We ran rev-vdW-DF2 on the reaction MoN* → Mo* + N* on Mo/N-terminated β-Mo2N(001) (remark: the saddle has no imaginary mode on a rigid slab; the barrier may be too low, as DFT didn't follow the whole path) and found that its Mo-N distance in the transition state (breaking bond) is 2.76 Å, its net Bader charge on the adsorbate in the transition state is -0.79 e and its zero-point correction to the forward barrier is -0.02 eV.